Ca3NiSi2 in Pnma, no. 62 by r2SCAN → Ca 3d partial density of states at the Fermi level per eV per Ca atom 0.33, Ni 3d partial density of states at the Fermi level per eV per Ni atom 0.86, Si 3p partial density of states at the Fermi level per eV per Si atom 0.82
BaIn3Al in I4mm, no. 107 by r2SCAN → Ba 5d partial density of states at the Fermi level per eV per Ba atom 0.16, In 5s partial density of states at the Fermi level per eV per In atom 0.043, In 5p partial density of states at the Fermi level per eV per In atom 0.16, Al 3p partial density of states at the Fermi level per eV per Al atom 0.18
Cs3Th2PuSe6 in C2/m, no. 12 by r2SCAN+rVV10 → Th 6d partial density of states at the Fermi level per eV per Th atom 0.87, Th 5f partial density of states at the Fermi level per eV per Th atom 0.24, Pu 6d partial density of states at the Fermi level per eV per Pu atom 0.64, Pu 5f partial density of states at the Fermi level per eV per Pu atom 0.67, Se 4p partial density of states at the Fermi level per eV per Se atom 0.059
Sc12Co5Te in Immm, no. 71 by r2SCAN → Sc 3d partial density of states at the Fermi level per eV per Sc atom 0.41, Co 3d partial density of states at the Fermi level per eV per Co atom 0.26, Te 5s partial density of states at the Fermi level per eV per Te atom 0.008, Te 5p partial density of states at the Fermi level per eV per Te atom 0.037
Tb2Cu2In in P4/mbm, no. 127 by r2SCAN → Tb 5d partial density of states at the Fermi level per eV per Tb atom 1.11, Cu 3d partial density of states at the Fermi level per eV per Cu atom 0.095, In 5s partial density of states at the Fermi level per eV per In atom 0.023, In 5p partial density of states at the Fermi level per eV per In atom 0.55
CuPt-ordered In2SbAs by r2SCAN+rVV10 → In 5s partial density of states at the Fermi level per eV per In atom 0.00, In 5p partial density of states at the Fermi level per eV per In atom 0.003, Sb 5s partial density of states at the Fermi level per eV per Sb atom 0.00, Sb 5p partial density of states at the Fermi level per eV per Sb atom 0.029, As 4s partial density of states at the Fermi level per eV per As atom 0.00, As 4p partial density of states at the Fermi level per eV per As atom 0.007
YScAu2 in P4/mmm, no. 123 by r2SCAN → Y 4d partial density of states at the Fermi level per eV per Y atom 0.72, Sc 3d partial density of states at the Fermi level per eV per Sc atom 0.77, Au 5d partial density of states at the Fermi level per eV per Au atom 0.078
Sr2MnPt4Sn3 in P-4m2, no. 115 by r2SCAN → Sr 4d partial density of states at the Fermi level per eV per Sr atom 0.41, Mn 3d partial density of states at the Fermi level per eV per Mn atom 0.16, Pt 5d partial density of states at the Fermi level per eV per Pt atom 0.27, Sn 5s partial density of states at the Fermi level per eV per Sn atom 0.036, Sn 5p partial density of states at the Fermi level per eV per Sn atom 0.56
TaW6Mo5 in Immm, no. 71 by r2SCAN → Ta 5d partial density of states at the Fermi level per eV per Ta atom 0.28, W 5d partial density of states at the Fermi level per eV per W atom 0.31, Mo 4d partial density of states at the Fermi level per eV per Mo atom 0.40
La2Ge3 in P-1, no. 2 by r2SCAN → La 5d partial density of states at the Fermi level per eV per La atom 0.59, La 4f partial density of states at the Fermi level per eV per La atom 0.073, Ge 4s partial density of states at the Fermi level per eV per Ge atom 0.022, Ge 4p partial density of states at the Fermi level per eV per Ge atom 0.23
NiPdGa2 in P2_1, no. 4 by r2SCAN → Ni 3d partial density of states at the Fermi level per eV per Ni atom 0.45, Pd 4d partial density of states at the Fermi level per eV per Pd atom 0.15, Ga 4s partial density of states at the Fermi level per eV per Ga atom 0.055, Ga 4p partial density of states at the Fermi level per eV per Ga atom 0.21
Ag5Al7 in Pmm2, no. 25 by r2SCAN → Ag 4d partial density of states at the Fermi level per eV per Ag atom 0.060, Al 3p partial density of states at the Fermi level per eV per Al atom 0.27
LaPtAs in P63/mmc by r2SCAN → La 5d partial density of states at the Fermi level per eV per La atom 0.34, La 4f partial density of states at the Fermi level per eV per La atom 0.033, Pt 5d partial density of states at the Fermi level per eV per Pt atom 0.060, As 4s partial density of states at the Fermi level per eV per As atom 0.001, As 4p partial density of states at the Fermi level per eV per As atom 0.081
Pa2CmO6 in P-3m1, no. 164 by r2SCAN → Pa 6d partial density of states at the Fermi level per eV per Pa atom 0.045, Pa 5f partial density of states at the Fermi level per eV per Pa atom 1.30, Fermi-level density of states projected onto Cm 6d orbitals (eV⁻¹ per Cm atom) 0.027, Fermi-level density of states projected onto Cm 5f orbitals (eV⁻¹ per Cm atom) 0.019, O 2p partial density of states at the Fermi level per eV per O atom 0.016
Zr2RuIr3Si4 in P-4m2 by r2SCAN → Zr 4d partial density of states at the Fermi level per eV per Zr atom 0.87, Ru 4d partial density of states at the Fermi level per eV per Ru atom 0.39, Ir 5d partial density of states at the Fermi level per eV per Ir atom 0.26, Si 3p partial density of states at the Fermi level per eV per Si atom 0.18
Ca2Ni2Ag in Immm by r2SCAN → Ca 3d partial density of states at the Fermi level per eV per Ca atom 0.20, Ni 3d partial density of states at the Fermi level per eV per Ni atom 0.42, Ag 4d partial density of states at the Fermi level per eV per Ag atom 0.053